DFT results

At the r²SCAN+rVV10 level, HgGa₄As₄Se (R3m) (600 K) shows a median free path (heat carriers) of 7.7 nm, a median speed (heat carriers) of 1.8 km/s and a median lifetime (heat carriers) of 4.1 ps.
At the DFT-r2SCAN level, double perovskite Sr₂GdSbO₆ (600 K) shows a median free path (heat carriers) of 13 nm, a median speed (heat carriers) of 2.9 km/s and a median lifetime (heat carriers) of 3.9 ps.